Simulation summary

Crystal, Symmetry, System, Functional, Remark, ΔE_sub [eV]
Ga₄GeSe₇, Pc, "Cl_{Se} (site 2 of 7), substituted fraction x = 1/28", DFT-LDA, doubtful: it includes the strain energy of another functional's geometry, 0.63
Nb2O5, P-1, "Ge substituting for Nb, 1 in 8", r²SCAN+D3(BJ), doubtful: it includes the strain energy of another functional's geometry, 6.22
monoclinic O₂Zr, -, "Rh_{Zr}, substituted fraction x = 1/8", DFT-LDA, doubtful: it includes the strain energy of another functional's geometry, 9.93
D022 Pt₃V, I4/mmm, "Pd_{Pt} (site 1 of 2), substituted fraction x = 1/24", r²SCAN+rVV10, -, 0.12
AlN, R3m, "C_{N} (site 2 of 5), substituted fraction x = 1/35", DFT-LDA, doubtful: it includes the strain energy of another functional's geometry, 6.07
Mo₂Se₈TaW, Imm2, "Ga_{Mo}, substituted fraction x = 1/4", DFT-LDA, doubtful: it includes the strain energy of another functional's geometry, 3.97
AgInMg₂Se₄, Cm, "Cu_{Ag}, substituted fraction x = 1/4", r²SCAN+rVV10+SOC, doubtful: it includes the strain energy of another functional's geometry, -0.09
D022 Al₃Ti, I4/mmm, "As_{Al} (site 1 of 2), substituted fraction x = 1/27", r2SCAN meta-GGA, -, -0.22
NTi₂Zn MAX phase, -, "Al_{Zn}, substituted fraction x = 1/8", PET-OMat-S (machine-learned potential), -, -0.53
CaCo₅, P6/mmm, "Ta_{Ca}, substituted fraction x = 1/6", GGA-PBEsol, -, -0.38
wurtzite-derived Mg₂N₃P, -, "Bi_{P}, substituted fraction x = 1/8", HSE06 hybrid DFT, doubtful: it includes the strain energy of another functional's geometry, 7.47
O₆PbSr₂Zr, P2₁/c, "La_{Zr}, substituted fraction x = 1/4", r²SCAN+rVV10, doubtful: it includes the strain energy of another functional's geometry, 4.31